Simulation summary

SbAs<sub>3</sub> (R3m, No. 160) | AM05 (remark: doubtful: the cell and its end members may not have kept one structure) | mixing enthalpy (reference states: Sb and As, both in space group R-3m) 11.50 meV atom⁻¹